{"formula": "2×2 adatom structure of clean Si(111)", "case": "reaction SnH4(g) → SnH3* + H* (dissociative adsorption; SnH3 goes to the Si adatom and H to the Si rest atom) at an adatom and the nearest rest atom (bare Si and bare Si), 1.54 nm² supercell", "xc": "r2SCAN+rVV10", "R(Sn-Si) in the transition-state geometry, new bond [Å]": 3.31, "R(H-Si) in the transition-state geometry, new bond [Å]": 2.30, "transition-state interatomic distance of the Sn–H bond broken in the reaction [Å]": 1.78, "lower bound on the magnitude of the imaginary frequency at the transition state [cm^-1]": 35}